Crystal & Theory & Vacuum-level shift from one side of a freestanding layer to the other [eV] \\
\hline
stibioclaudetite (AsO$_3$Sb) & r²SCAN+D4 & 0.00 \\